{"compound": "Cu₄O₅Pt", "space_group": "P2/m", "method": "r2SCAN+U", "magnetic moment per atom [μ_B/atom]": 0.00}
{"compound": "AuBaGa₂Zn", "space_group": "I-4m2", "method": "DFT (r2SCAN)", "remark": "metallic, and in good metals electrons carry most of the heat", "Pugh ratio (K/G)": 2.96, "longitudinal acoustic velocity [km s⁻¹]": 3.29, "transverse acoustic velocity [km s⁻¹]": 1.59, "average elastic wave velocity v_m [km s⁻¹]": 1.78, "θ_D [K]": 188, "lower limit of lattice thermal conductivity [W m⁻¹ K⁻¹]": 0.45}